The reaction O-[C3H9Si]* + MoO2Cl2 → O-MoOCl2(O[C3H9Si])* at a full inhibitor layer of (diethylamino)trimethylsilane (bound by SiMe3(NEt2) + H* → SiC3H9* + C4H11N; 2.8 per nm²) on a-SiO2 (4.1 OH/nm²) (at a gas pressure of 10 Pa, in a 1.45 nm² simulation cell) was studied in transition-state theory on r2SCAN+rVV10 (remark: not checked against measurements; one patch of a glass that a learned potential made; the product can fall back, so it assumes a further step that takes 1 s; the slab has a lower form; with estimated vibrations), where its log10 of the net rate per site in s⁻¹, ignoring competing reactions (250 °C) equals -12.0, its log10 of the net rate per site in s⁻¹, ignoring competing reactions (400 °C) equals -12.6 and its log10 of the net rate per site in s⁻¹, ignoring competing reactions (550 °C) equals -12.9. Within transition-state theory on r2SCAN+rVV10, the reaction MoO2Br2 → MoO2Br2* (in which the surface's Si-N bond parts) at a full inhibitor layer of acetylacetone (enol) (bound by Hacac + NH2* → C5H7O2* + NH3; 3.4 per nm²), less one molecule per cell, on amorphous Si3N4 with 4.3 NH2 and 4.3 NH per nm² (1.16 nm² cell, gas at 10 Pa) (remark: not checked against measurements; an unconfirmed saddle; its edge-sharing tetrahedra may be unusually reactive; one patch of a glass that a learned potential made; the slab has a lower form; with estimated vibrations) is found to have a log10 of the net rate per site in s⁻¹, ignoring competing reactions (250 °C) of -10.7, a log10 of the net rate per site in s⁻¹, ignoring competing reactions (400 °C) of -8.4 and a log10 of the net rate per site in s⁻¹, ignoring competing reactions (550 °C) of -7.1. Within transition-state theory on optB88-vdW//r2SCAN+rVV10, the reaction SiH4 → SiH3* + H* on amorphous HfO2 with 6.7 OH per nm² (1.19 nm² cell, gas at 10 Pa) (remark: r2SCAN+rVV10 missed its lab check on sticking probabilities; a higher saddle may lie on the way; one patch of a glass that a learned potential made; other bonds change too; the product can fall back, so it assumes a further step that takes 1 s; the saddle covers only part of the step; with estimated vibrations) is found to have a log10 of the net rate per site in s⁻¹, ignoring competing reactions (150 °C) of -17.2, a log10 of the net rate per site in s⁻¹, ignoring competing reactions (250 °C) of -16.3, a log10 of the net rate per site in s⁻¹, ignoring competing reactions (350 °C) of -15.8 and a log10 of the net rate per site in s⁻¹, ignoring competing reactions (450 °C) of -15.3. Within transition-state theory on rev-vdW-DF2//r2SCAN+rVV10, the reaction [C4H7O2]* + Hf(NMe2)4 → NMe2* + [C4H7O2]Hf(NMe2)3* (Hf(NMe2)4 = tetrakis(dimethylamido)hafnium) at a full inhibitor layer of butanoic acid (bound by nPrCOOH → C4H7O2* + ½ H2; 6.3 per nm²) on clean ruthenium (0001) surface (at a gas pressure of 10 Pa, in a 1.57 nm² simulation cell) (remark: not checked against measurements; a surface atom is drawn up, over an unknown barrier; from a constrained structure, not a true saddle; its electronic state is in doubt; the final products' energy is unknown; with estimated vibrations) is found to have a log10 of the net rate per site in s⁻¹, ignoring competing reactions (150 °C) of -110.6, a log10 of the net rate per site in s⁻¹, ignoring competing reactions (250 °C) of -90.7 and a log10 of the net rate per site in s⁻¹, ignoring competing reactions (350 °C) of -77.2. The reaction SiMe3Cl → C3H8ClSi* + H* (by C-H scission; SiMe3Cl = chlorotrimethylsilane) on clean molybdenum (110) surface (at a gas pressure of 10 Pa, in a 1.12 nm² simulation cell) was studied in transition-state theory on rev-vdW-DF2//r2SCAN+rVV10 (remark: this method missed its lab check on sticking probabilities; assumes that the H is carried off; with estimated vibrations), where its log10 of the net rate per site in s⁻¹, ignoring competing reactions (150 °C) equals 2.6, its log10 of the net rate per site in s⁻¹, ignoring competing reactions (250 °C) equals 2.2, its log10 of the net rate per site in s⁻¹, ignoring competing reactions (350 °C) equals 2.0 and its log10 of the net rate per site in s⁻¹, ignoring competing reactions (450 °C) equals 1.8. Within transition-state theory on HSE06-D3(BJ)//r2SCAN+rVV10, the reaction [C6H6N]* + Ru(tmm)(CO)3 → [C6H6N]Ru(tmm)(CO)2* + CO (Ru(tmm)(CO)3 = tricarbonyl(trimethylenemethane)ruthenium) at a full inhibitor layer of aniline (bound by aniline + OH* → C6H6N* + H2O; 3.9 per nm²) on a-Ta2O5 (4.7 OH/nm²) (at a gas pressure of 10 Pa, in a 1.27 nm² simulation cell) (remark: not checked against measurements; one patch of a glass that a learned potential made; the slab has a lower form; with estimated vibrations) is found to have a log10 of the net rate per site in s⁻¹, ignoring competing reactions (150 °C) of -24.7, a log10 of the net rate per site in s⁻¹, ignoring competing reactions (250 °C) of -20.1 and a log10 of the net rate per site in s⁻¹, ignoring competing reactions (350 °C) of -17.0. The reaction O-H* + MoO2Cl2 → O-MoO2Cl* + HCl at a full inhibitor layer of iodoethane (bound by EtI + H* → C2H5* + HI; 4.5 per nm²) on a-Al2O3 (7.2 OH/nm²) (at a gas pressure of 10 Pa, in a 1.11 nm² simulation cell) was studied in transition-state theory on optB88-vdW//r2SCAN+rVV10 (remark: not checked against measurements; a higher saddle may lie on the way; an unconfirmed saddle; one patch of a glass that a learned potential made; the separated products may be too high; the slab has a lower form; with estimated vibrations), where its log10 of the net rate per site in s⁻¹, ignoring competing reactions (250 °C) equals 4.0, its log10 of the net rate per site in s⁻¹, ignoring competing reactions (400 °C) equals 3.1 and its log10 of the net rate per site in s⁻¹, ignoring competing reactions (550 °C) equals 2.5. Within transition-state theory on optB88-vdW//r2SCAN+rVV10, the reaction SiH3(NiPr2) → SiH2(NiPr2)* + H* (SiH3(NiPr2) = (diisopropylamino)silane) at a full inhibitor layer of aniline (bound by aniline → C6H6N* + ½ H2; 5.4 per nm²), less one molecule per cell, on clean copper (111) surface (at a gas pressure of 10 Pa, in a 1.48 nm² simulation cell) (remark: not checked against measurements; assumes that the H is carried off; from a constrained structure, not a true saddle; with estimated vibrations) is found to have a log10 of the net rate per site in s⁻¹, ignoring competing reactions (150 °C) of -23.1, a log10 of the net rate per site in s⁻¹, ignoring competing reactions (250 °C) of -18.9 and a log10 of the net rate per site in s⁻¹, ignoring competing reactions (350 °C) of -16.1. The reaction MoCl5 → MoCl4* + Cl* at a full inhibitor layer of 1,2,4-triazole (bound by triazole → C2H3N3*; 2.7 per nm²), less one molecule per cell, on clean tungsten (110) surface (at a gas pressure of 10 Pa, in a 1.48 nm² simulation cell) was studied in transition-state theory on rev-vdW-DF2//r2SCAN+rVV10 (remark: not checked against measurements; the product can fall back, so it assumes a further step that takes 1 s; with estimated vibrations), where its log10 of the net rate per site in s⁻¹, ignoring competing reactions (250 °C) equals -0.9, its log10 of the net rate per site in s⁻¹, ignoring competing reactions (400 °C) equals -0.5 and its log10 of the net rate per site in s⁻¹, ignoring competing reactions (550 °C) equals -0.2. The reaction Mo(NtBu)2(NMe2)2 → Mo(NtBu)2(NMe2)* + NMe2* (Mo(NtBu)2(NMe2)2 = bis(tert-butylimido)bis(dimethylamido)molybdenum) at a full inhibitor layer of acetic acid (bound by AcOH → C2H3O2* + ½ H2; 5.6 per nm²), less one molecule per cell, on bare TiN(100) surface (at a gas pressure of 10 Pa, in a 1.78 nm² simulation cell) was studied in transition-state theory on r2SCAN+rVV10 (remark: not checked against measurements; a structure isn't fully relaxed; from a constrained structure, not a true saddle; the product can fall back, so it assumes a further step that takes 1 s; with estimated vibrations), where its log10 of the net rate per site in s⁻¹, ignoring competing reactions (150 °C) equals -19.6, its log10 of the net rate per site in s⁻¹, ignoring competing reactions (250 °C) equals -19.1 and its log10 of the net rate per site in s⁻¹, ignoring competing reactions (350 °C) equals -19.1. Within transition-state theory on HSE06-D3(BJ)//r2SCAN+rVV10, the reaction [C5H7O2]* + Ru(tmm)(CO)3 → [C5H7O2]Ru(tmm)(CO)2* + CO (Ru(tmm)(CO)3 = tricarbonyl(trimethylenemethane)ruthenium) at a full inhibitor layer of acetylacetone (enol) (bound by Hacac + OH* → C5H7O2* + H2O; 2.0 per nm²), less one molecule per cell, on amorphous TiO2 with 4.1 OH per nm² (1.46 nm² cell, gas at 10 Pa) (remark: not checked against measurements; an unconfirmed saddle; one patch of a glass that a learned potential made; with estimated vibrations) is found to have a log10 of the net rate per site in s⁻¹, ignoring competing reactions (150 °C) of -15.6, a log10 of the net rate per site in s⁻¹, ignoring competing reactions (250 °C) of -12.8 and a log10 of the net rate per site in s⁻¹, ignoring competing reactions (350 °C) of -10.9. Within transition-state theory on r2SCAN+rVV10, the reaction PCl3 → PCl2* + Cl* (opening one of the surface's Si-Si bonds) on Si(100)-(2×1):Cl with one Cl per dimer atom (at a gas pressure of 10 Pa, in a 1.18 nm² simulation cell) (remark: this method missed its lab check on sticking probabilities; the product can fall back, so it assumes a further step that takes 1 s) is found to have a log10 of the net rate per site in s⁻¹, ignoring competing reactions (150 °C) of -27.2, a log10 of the net rate per site in s⁻¹, ignoring competing reactions (250 °C) of -24.5, a log10 of the net rate per site in s⁻¹, ignoring competing reactions (350 °C) of -22.7 and a log10 of the net rate per site in s⁻¹, ignoring competing reactions (450 °C) of -21.4.